Relaxed structures from a DFT study of CH2CC adsorbed on Hf/N-terminated HfN(100)

They can include metastable forms and reference structures, such as a clean host or a free molecule. Learned potentials proposed many of the starting structures, and made any amorphous part.

A slab (C3H2Hf40N40), relaxed in rev-vdW-DF2 with the first 40 atoms held:
85
Lattice="10.1277 0 0 0 10.1277 0 0 0 22.5" pbc="T T F"
N 0.01 0 6
Hf 5.074 0 6
N 3.048 1.013 6
Hf 8.112 1.013 6
Hf 1.023 2.026 6
N 6.087 2.026 6
Hf 4.061 3.038 6
N 9.125 3.038 6
N 2.035 4.051 6
Hf 7.099 4.051 6
Hf 0.01 5.064 6
N 5.074 5.064 6
Hf 3.048 6.077 6
N 8.112 6.077 6
N 1.023 7.089 6
Hf 6.087 7.089 6
N 4.061 8.102 6
Hf 9.125 8.102 6
Hf 2.035 9.115 6
N 7.099 9.115 6
Hf 0.01 0 8.265
N 5.074 0 8.265
Hf 3.048 1.013 8.265
N 8.112 1.013 8.265
N 1.023 2.026 8.265
Hf 6.087 2.026 8.265
N 4.061 3.038 8.265
Hf 9.125 3.038 8.265
Hf 2.035 4.051 8.265
N 7.099 4.051 8.265
N 0.01 5.064 8.265
Hf 5.074 5.064 8.265
N 3.048 6.077 8.265
Hf 8.112 6.077 8.265
Hf 1.023 7.089 8.265
N 6.087 7.089 8.265
Hf 4.061 8.102 8.265
N 9.125 8.102 8.265
N 2.035 9.115 8.265
Hf 7.099 9.115 8.265
N 0.018 0.005 10.545
Hf 5.079 0.001 10.513
Hf 8.126 1.009 10.523
Hf 1.037 2.042 10.532
Hf 4.059 3.074 10.515
Hf 7.069 4.068 10.528
Hf 0.025 5.054 10.532
Hf 3.065 6.047 10.515
Hf 6.067 7.058 10.53
Hf 9.112 8.101 10.532
Hf 2.026 9.117 10.52
N 3.054 1.022 10.564
N 6.088 2.028 10.562
N 9.116 3.041 10.572
N 2.042 4.055 10.599
N 5.071 5.063 10.618
N 8.114 6.073 10.572
N 1.025 7.084 10.567
N 4.057 8.098 10.562
N 7.087 9.104 10.557
Hf 3.047 1.006 12.705
Hf 6.097 2.008 12.698
N 4.104 2.963 12.71
Hf 9.134 3.03 12.717
Hf 8.088 6.073 12.723
N 3.036 6.165 12.709
Hf 1.01 7.101 12.709
Hf 4.056 8.117 12.697
Hf 7.111 9.12 12.704
Hf 0.006 10.125 12.702
N 5.077 0.001 12.842
N 7.093 4.038 12.8
N 0.006 5.062 12.849
N 6.072 7.091 12.799
N 2.033 9.114 12.849
N 8.117 1.014 12.858
N 1.027 2.031 12.851
Hf 2.052 4.058 12.901
N 9.115 8.094 12.86
Hf 5.014 5.043 13.124
C 3.216 4.446 14.793
C 4.288 4.808 15.354
C 5.615 5.248 15.459
H 6.364 4.532 15.824
H 5.79 6.268 15.828

A slab (C3H2Hf40N40), relaxed in rev-vdW-DF2 with the first 40 atoms held:
85
Lattice="10.1277 0 0 0 10.1277 0 0 0 22.5" pbc="T T F"
N 0.01 0 6
Hf 5.074 0 6
N 3.048 1.013 6
Hf 8.112 1.013 6
Hf 1.023 2.026 6
N 6.087 2.026 6
Hf 4.061 3.038 6
N 9.125 3.038 6
N 2.035 4.051 6
Hf 7.099 4.051 6
Hf 0.01 5.064 6
N 5.074 5.064 6
Hf 3.048 6.077 6
N 8.112 6.077 6
N 1.023 7.089 6
Hf 6.087 7.089 6
N 4.061 8.102 6
Hf 9.125 8.102 6
Hf 2.035 9.115 6
N 7.099 9.115 6
Hf 0.01 0 8.265
N 5.074 0 8.265
Hf 3.048 1.013 8.265
N 8.112 1.013 8.265
N 1.023 2.026 8.265
Hf 6.087 2.026 8.265
N 4.061 3.038 8.265
Hf 9.125 3.038 8.265
Hf 2.035 4.051 8.265
N 7.099 4.051 8.265
N 0.01 5.064 8.265
Hf 5.074 5.064 8.265
N 3.048 6.077 8.265
Hf 8.112 6.077 8.265
Hf 1.023 7.089 8.265
N 6.087 7.089 8.265
Hf 4.061 8.102 8.265
N 9.125 8.102 8.265
N 2.035 9.115 8.265
Hf 7.099 9.115 8.265
Hf 5.068 0 10.528
Hf 8.109 1.009 10.528
Hf 1.025 2.028 10.527
Hf 4.066 3.04 10.528
Hf 7.112 4.07 10.53
Hf 0.002 5.101 10.523
Hf 3.022 6.091 10.522
Hf 6.108 7.076 10.528
Hf 9.14 8.067 10.523
Hf 2.02 9.09 10.523
N 3.042 1.005 10.557
N 6.091 2.032 10.55
N 9.129 3.048 10.564
N 2.03 4.058 10.565
N 5.067 5.068 10.566
N 8.115 6.076 10.575
N 1.022 7.09 10.593
N 4.065 8.099 10.564
N 7.107 9.107 10.563
N 0.006 10.119 10.564
Hf 0.007 0.009 12.708
Hf 3.053 1.018 12.706
Hf 6.085 2.022 12.705
Hf 9.124 3.027 12.707
Hf 2.039 4.04 12.709
Hf 5.073 5.057 12.709
Hf 4.066 8.109 12.709
Hf 7.093 9.126 12.706
N 7.102 4.049 12.839
N 0.014 5.04 12.76
N 3.052 6.074 12.804
N 6.085 7.092 12.836
N 9.118 8.126 12.761
N 2.038 9.117 12.805
N 8.112 1.008 12.855
N 1.024 2.028 12.853
N 4.064 3.042 12.858
Hf 8.104 6.073 12.917
N 5.069 10.126 12.857
Hf 1.039 7.095 13.052
C 0.883 7.039 15.203
C 8.467 6.195 15.26
C 9.822 6.645 15.309
H 8.331 5.21 15.74
H 7.769 6.904 15.739

A slab (C3H2Hf40N40), relaxed in rev-vdW-DF2 with the first 40 atoms held:
85
Lattice="10.1277 0 0 0 10.1277 0 0 0 22.5" pbc="T T F"
N 0.01 0 6
Hf 5.074 0 6
N 3.048 1.013 6
Hf 8.112 1.013 6
Hf 1.023 2.026 6
N 6.087 2.026 6
Hf 4.061 3.038 6
N 9.125 3.038 6
N 2.035 4.051 6
Hf 7.099 4.051 6
Hf 0.01 5.064 6
N 5.074 5.064 6
Hf 3.048 6.077 6
N 8.112 6.077 6
N 1.023 7.089 6
Hf 6.087 7.089 6
N 4.061 8.102 6
Hf 9.125 8.102 6
Hf 2.035 9.115 6
N 7.099 9.115 6
Hf 0.01 0 8.265
N 5.074 0 8.265
Hf 3.048 1.013 8.265
N 8.112 1.013 8.265
N 1.023 2.026 8.265
Hf 6.087 2.026 8.265
N 4.061 3.038 8.265
Hf 9.125 3.038 8.265
Hf 2.035 4.051 8.265
N 7.099 4.051 8.265
N 0.01 5.064 8.265
Hf 5.074 5.064 8.265
N 3.048 6.077 8.265
Hf 8.112 6.077 8.265
Hf 1.023 7.089 8.265
N 6.087 7.089 8.265
Hf 4.061 8.102 8.265
N 9.125 8.102 8.265
N 2.035 9.115 8.265
Hf 7.099 9.115 8.265
Hf 5.084 0.001 10.537
Hf 8.12 1.027 10.537
Hf 1.011 2.046 10.519
Hf 4.054 3.045 10.529
Hf 7.119 4.034 10.531
Hf 0.016 5.061 10.489
Hf 3.019 6.073 10.535
Hf 6.076 7.097 10.524
Hf 9.14 8.102 10.525
Hf 2.033 9.095 10.524
N 0.019 0.004 10.566
N 3.041 1.013 10.566
N 6.087 2.028 10.564
N 9.13 3.042 10.615
N 2.031 4.051 10.609
N 5.071 5.066 10.573
N 8.109 6.078 10.556
N 1.019 7.089 10.582
N 4.052 8.098 10.554
N 7.112 9.116 10.555
N 10.081 5.153 12.595
Hf 3.063 1.013 12.706
N 1.051 1.956 12.745
Hf 6.103 2.025 12.722
Hf 5.06 5.061 12.715
Hf 8.104 6.087 12.695
Hf 4.069 8.11 12.707
Hf 7.095 9.115 12.704
Hf 0.013 10.122 12.713
N 3.06 6.071 12.808
N 6.082 7.088 12.849
N 9.121 8.104 12.847
N 2.038 9.105 12.847
N 5.08 0.004 12.864
N 8.13 1.025 12.858
N 4.054 3.041 12.857
Hf 9.201 3.058 12.937
Hf 1.982 4.027 12.85
N 7.113 4.058 12.852
Hf 1.026 7.067 12.903
C 0.272 3.738 14.801
C 0.805 4.842 15.105
C 1.081 6.244 15.215
H 2.101 6.481 15.56
H 0.357 6.749 15.879
